According to DFT-PBEsol, ordered Al0.5Ga0.5PS3Se (P1) has a formation energy referenced to the P1 phases of AlPS3Se and GaPS3Se of 0.043 meV per atom.